Computed values

With PBEsol on r²SCAN geometries, we obtain for Ge_Ta substitutional defect in amorphous Ta₅₀N₃₂O₁₈ (mean over sites) (remark: not checked against measurements; a learned potential made the glass; some hops differ from the host atom's; only 2 sites gave a value; sites were chosen for an easy hop of the host's atom) a solute–vacancy binding energy for an adjacent Ta vacancy (positive = attraction) of -0.24 eV and a ΔQ relative to Ta self-diffusion (ΔEm − Eb, vacancy mechanism, Eb > 0 for attraction) of -0.22 eV.

Calculations on Pt_Ta substitutional defect in amorphous Ta₄₀W₃₅Si₂₅ (mean over sites) with RPBE on r²SCAN geometries (remark: not checked against measurements; a learned potential made the glass; only 2 sites gave a value; sites were chosen for an easy hop of the host's atom) yield a solute–vacancy binding energy for an adjacent Ta vacancy (positive = attraction) of 0.08 eV, a vacancy exchange barrier with a neighboring Ta vacancy of 0.52 eV and a ΔQ relative to Ta self-diffusion (ΔEm − Eb, vacancy mechanism, Eb > 0 for attraction) of -0.40 eV.

Calculations on Ga on Ta's site in amorphous Ru37Ta37N26 (mean over sites) with PBEsol on r²SCAN geometries (remark: not checked against measurements; a learned potential made the glass; only 2 sites gave a value; sites were chosen for an easy hop of the host's atom) yield a solute–vacancy binding energy for an adjacent Ta vacancy (positive = attraction) of -0.17 eV, a vacancy exchange barrier with a neighboring Ta vacancy of 0.40 eV and a ΔQ relative to Ta self-diffusion (ΔEm − Eb, vacancy mechanism, Eb > 0 for attraction) of -0.98 eV.